rev-vdW-DF2 gives the band of the bend of SiH bonded to Ge and two Si (mixed with the bend of SiH bonded to three Si; 3 modes per cell) at the reacting site before the step SiH2Cl2(g) → SiHCl2* + H* (at two bonded surface atoms (bare Ge and bare Ge)) on otherwise H-passivated (110) surface of Si (1.3 nm² cell) a harmonic wavenumber (intensity-weighted mean) of 604 cm-1.